Simulation summary

r2SCAN+SOC run on ZrRuSb (F-43m), Pb substituting for Sb, 12.5% Pb finished: DOS near E_F (about ±0.4 eV) = 1.059 states/eV per atom